| Formula | Symmetry | Case | Functional | Remark | Result |
|---|---|---|---|---|---|
| amorphous 2:1:1 indium-gallium-zinc oxide | - | Zn atom (bonded to 4 O; 3.36 Å from the defect) at an O vacancy with one H 2.1 Å away (charge -1; as H on metal; the missing O was bonded to 2 Ga and 1 Zn; the metals nearest to the vacant site are Ga at 1.6 Å, Zn at 1.9 Å, Ga at 1.9 Å, Ga at 2.7 Å and Zn at 3.4 Å) | LAK on r2SCAN geometries | such values missed their lab check; a learned potential made the glass; it may ionize in a larger cell; metals trap two of the electrons, and in HSE06 such forms are almost never as stable as charge +1 | C_Q (e²qQ/h) of ⁶⁷Zn -7.7 MHz |
| t-phase Hf0.5Zr0.5O2 (space group P42/nmc) with 3.12 cation% Ca and 6.25 cation% Ta | - | stress-free, one quasi-random Zr15Hf14Ta2CaO64 cell | DFT (LDA) | the same calculation in r2SCAN+rVV10 missed its lab check; the tetragonal cell is distorted, and is tetragonal only on average | total energy relative to the ferroelectric orthorhombic phase (Pca21) 32.2 meV per formula unit |
| HfSiO4 | I41/amd | Sc_Hf, charge +1, spin 1, about C1 symmetry, nucleus: O with 1 Si at 1.60 Å, 1 Hf at 2.19 Å and 1 Sc at 2.29 Å, 2.73 Å from the atom with the most spin | PBEsol on HSE06 geometries | a lower, rearranged state exists; the sign means little, as η is near 1 | nuclear quadrupole coupling constant of ¹⁷O 2.65 MHz |
| Langmuir–Hinshelwood step TaBr5* + Si* → TaBr4* + SiBr* on Si-precovered (11.8 Si per nm²), Si-terminated TaSi2(10-12) | - | 1.53 nm² cell | harmonic transition-state theory on r2SCAN+rVV10//rev-vdW-DF2 | the same calculation in rev-vdW-DF2 missed its lab check on clean surfaces' barriers; the surface itself rearranges; may be too fast, as any rise to the separated fragments isn't counted | log10 of the forward rate constant in s⁻¹ at 200 °C, per site at unit coverages 4.3; log10 of the forward rate constant in s⁻¹ at 300 °C, per site at unit coverages 5.9; log10 of the forward rate constant in s⁻¹ at 400 °C, per site at unit coverages 6.9 |
| near-interface dangling-bond defect on a Si atom bonded to three O atoms, in SiO2 on (001) silicon (model 2) | - | 2.6 Å into the amorphous SiO2 from interface 1, total charge 0, reaction: Si• + NH3 → Si-NH2 + H | LC-ωPBE | one path at one site in one model; the bonds that change differ from those named; the released atom ends up bonded, not free; only one step of a longer route, starting from an intermediate; not checked against measurements | back-reaction barrier, Eb,rev 1.30 eV |
| RuSi | Pm-3m | vacancy-mediated migration of Cr, on Si's site, paired with a vacancy of Si | PBEsol on r2SCAN geometries | not checked against measurements; activation energies built on it missed their lab check | migration barrier in all three dimensions 3.92 eV; highest saddle-point energy for solute jumps, relative to the most stable solute–vacancy pair 3.92 eV |
| amorphous Ga-Zn oxide (Ga:Zn = 1:2) | - | O atom (bonded to 1 Ga and 3 Zn; 2.76 Å from the defect) at interstitial H (charge +1; as a hydroxyl; nearest metals Ga at 2.4 Å, Zn at 2.5 Å, Zn at 2.6 Å, Zn at 2.8 Å and Ga at 2.9 Å) | LAK on r2SCAN geometries | such values missed their lab check; a learned potential made the glass; includes a lasting rearrangement of the glass | C_Q (e²qQ/h) of ¹⁷O -3.08 MHz |
| α-quartz SiO2(0001) with 9.7 geminal silanols per nm², after 9.7 exchanges per nm² of OH for Cl | - | one impact of a neutral 25 eV Ar atom, incident along the normal, aimed at a point 0.1 Å from the highest Si atom, on a line that passes 1.31 Å from Cl 1.5 Å above the top and 0.10 Å from Si at the top, slab at 0 K, at the moment of the greatest force on the projectile | RPBE on r2SCAN geometries | not checked against measurements; one trajectory, not a mean | potential energy V (zero for the slab at rest with the projectile far away) 7.88 eV |
| clean In2O3(111), bixbyite (D5_3) structure | - | ligand transfer O* + POCl3 → O-POCl2* + Cl*, which hands Cl to a top In atom (originally bonded to 5 O), 1.78 nm² cell | ωB97M-V//r2SCAN+rVV10 | not checked against measurements; the ligand ends on another atom | activation energy referenced to the starting configuration of the path 0.35 eV; energy of the transition state relative to the isolated reactants -0.81 eV; transition-state energy relative to the final state, ETS − EFS 2.51 eV; overall energy barrier (largest energy rise from any state to any later state) 0.35 eV |
| SiC | P63mc | V on Si's site at the Si core of the basal 90° Shockley partial, 4H polytype, Burgers vector 1/3⟨1-100⟩, line along ⟨11-20⟩, glide plane (0001), core structure: glide set, with the single-period reconstruction, one defect per 12.3 Å of line | HSE06 on r2SCAN geometries | the same calculation in r2SCAN missed its lab check in Si | segregation energy to the dislocation for charge state 0, sign chosen so that positive means attraction 0.97 eV; segregation energy to the dislocation for charge state +1, sign chosen so that positive means attraction 0.83 eV; segregation energy to the dislocation for charge state -1, sign chosen so that positive means attraction 0.96 eV |
| oxygen solute at the Σ5 (310)[001] coincidence-site-lattice symmetric tilt boundary in bcc tungsten | - | one solute atom per 0.79 nm² | RPBE | the same calculation in r2SCAN missed its lab check | min E_seg vs. interstitial solute in bulk W (E_seg < 0: segregation favored) -2.52 eV |
| clean Si(001)-2×1, strained by +1.5% in its plane | - | neutral As atom on Si's site, 2.44 nm² cell | r2SCAN+rVV10 | a carrier lies partly on the slab's underside; the reference's carrier lies at the surface, so it depends on that one's depth | mean length of the As atom's bonds to the host (in the sixth atomic layer) 2.44 Å; mean length of the As atom's bonds to the host (in the ninth atomic layer) 2.44 Å |